DFT results

NaBiSO (I4_1md, No. 109)
functional: MACE-MPA-0 (machine-learned potential)
energy of formation: -1.00 eV per atom